DFT results

According to OFR2, MgCu₅ [#189] has a density of states within about 0.2 eV of the Fermi level of 0.296 states/eV per atom. According to HSE06, Zn2TiO4 [I4/mmm] has a calculated band gap of 2.09 eV. As measured, Zn2TiO4 (cubic inverse spinel, Fd-3m) has an optical gap of 3.56 eV (direct Tauc plot, phase assigned within multiphase powder, diffuse reflectance Tauc plot). At the r2SCAN+SOC level, Ti₆CuTeSe [#174] shows a formation energy of -0.52 eV per atom. At the PBEsol+SOC level, Co₂Pd₈Ga [#12] shows a density of states within about 0.4 eV of the Fermi level of 1.043 states/eV per atom, a largest spin moment on one atom of 2.027 μB and a largest orbital moment on one atom, in size of 0.101 μB.